DFT results

LiPd2 [Fd-3m], Ag substituting for Li, 1 in 8 by MS-PBEl → density of states within about 0.4 eV of the Fermi level 0.425 states/eV per atom
Na10CuAgAs4 [P2/m, no. 10] by PBEsol+D3 → volume 21.9 Å³ per atom
FeIr3 [Pm-3m], In substituting for Ir, 1 in 24 by r2SCAN → density of states within about 0.4 eV of the Fermi level 0.844 states/eV per atom, spin polarisation near the Fermi level 19.96 %, largest spin moment on one atom 3.299 μB
Ga2MnWO8 [Cmmm, no. 65], tin atom occupying a gallium lattice site (SnGa), 1 in every 8 substituted by r2SCAN-L → computed widest gap near the Fermi level 0.629 eV, computed gap between filled and empty levels 0.000 eV
HfZrTiS3Se3 [R3, no. 146] by rev-vdW-DF2 → median energy of the optical transitions 1.836 eV, energy of mixing from Zr2TiS3Se3 and Hf2TiS3Se3 in the R3 structure 0.112 meV/atom
Ga3NAs2 [Pmm2, no. 25], neutral antisite arsenic on the gallium sublattice (AsGa) (site 1 of 4), 24-atom supercell by r2SCAN → largest shift of a host atom 0.277 Å
GaAlBi2 [I-42d], (110) surface, 6.7 Å film by HSE06 → computed smallest direct gap 0.676 eV
SrCaO2 [I41/amd, no. 141] by PBEsol → volume 15.3 Å³ per atom
YGaF6 [Fm-3m, no. 225], lutetium atom occupying an yttrium lattice site (LuY), 1 in every 8 substituted by HISS → computed widest gap near the Fermi level 10.22 eV, computed gap between filled and empty levels 10.22 eV
La5PtZn4 [P4/mmm, no. 123] by r2SCAN → volume 26.1 Å³ per atom
Ta3WS7Se [Cm], Br substituting for S (site 2 of 7), 1 in 21 by rVV10 → density of states within about 0.4 eV of the Fermi level 0.505 states/eV per atom
Ba2OFAt [C2/m, no. 12], neutral fluorine vacancy (VF), 30-atom supercell by PBEsol → net spin moment of the cell 1 μB, largest spin moment on one atom 0.035 μB
AuCu5Zn2 [Pbam, no. 55], neutral zinc vacancy (VZn), relative to the pure elements, supercell of 32 atoms by r2SCAN+SOC → formation energy 1.24 eV
CaPd2SiP [I4mm], (100) surface, 8.2 Å film by r2SCAN → work function 4.10 eV
MoInO4 [Cmmm, no. 65] by GAM → hole mass (harmonic mean over directions) 1.481 m_e, largest spin moment on one atom 0.954 μB
FeCo6Ga5 [Cmmm, no. 65] by PBEsol → bulk modulus 204 GPa
ScHf3Ir12 [P4/mmm, no. 123] by r2SCAN+SOC → density of states within about 0.4 eV of the Fermi level 0.784 states/eV per atom
Mg2CdZnO4 [I-42m, no. 121] by r2SCAN+D3(BJ)-ATM → formation energy -2.13 eV per atom
Ta4Au, (001)-oriented slab, ≈11-Å-thick layer, film plane {110} in the underlying cubic frame by mBEEF → density of states within about 0.2 eV of the Fermi level 0.839 states/eV per atom
Ca4FeO5 (100) [I4/m, no. 87], d_slab = 11.0 Å by PBEsol+DMFT → largest lasting moment of a d shell in the paramagnet 3.866 μB, largest instantaneous moment of a d shell 3.885 μB
Pb2CdSTe2 (11-20) [P-3m1, no. 164], d_slab = 4.3 Å by LDA → electron affinity 4.18 eV
Pt2TeSe [P-6m2] by HSE06 → computed band gap 0.00 eV
CoPTe [Pmn21], (100) surface, 7.2 Å film by HSE06 (remark: doubtful) → computed band gap 0.36 eV
AgSn4Se5 (100) [I4/m, no. 87], d_slab = 9.2 Å by r2SCAN+D3(BJ)+SOC → work function 4.65 eV
CdSn5TeS5 [Cm] by WC (remark: doubtful: it includes the strain energy of another functional's geometry) → energy of mixing from CdSn5Te6 and CdSn5S6 in the C2/m structure 40.79 meV/atom
Ba2ThAg2Se5 [C2/m] by PET-OMat-S (machine-learned potential) → shear modulus (Hill average) 15.58 GPa, Young's modulus (Hill average) 40.97 GPa, Poisson's ratio (Hill average) 0.315, longitudinal speed of sound in a polycrystal 3.041 km/s, transverse speed of sound in a polycrystal 1.581 km/s, elastic Debye temperature 169.9 K
Ca2PtPd3Al4 [P-4m2] by r2SCAN → density of states within about 0.4 eV of the Fermi level 0.456 states/eV per atom
Ti2IrRh (001) [Cmcm, no. 63], d_slab = 8.5 Å by PBEsol → surface energy 2.37 J/m²
CdZnIn4O8 [R3m, no. 160], neutral indium vacancy (VIn) (6-fold site), relative to the pure elements, supercell of 28 atoms by HSE06 (remark: doubtful: it includes the strain energy of another functional's geometry) → formation energy 9.11 eV
Mg2CeNi9 [R-3m, no. 166], cobalt atom occupying a nickel lattice site (CoNi) (site 1 of 3), 1 in every 36 substituted by PBEsol (remark: doubtful) → net spin moment of the cell 6.005 μB
MgScS2 [R-3m, no. 166], neutral magnesium vacancy (VMg), relative to the pure elements, supercell of 28 atoms by GAM → formation energy -1.16 eV
Pt7AlGe2 (100) [I4/mmm, no. 139], d_slab = 7.9 Å by N12 → work function 4.79 eV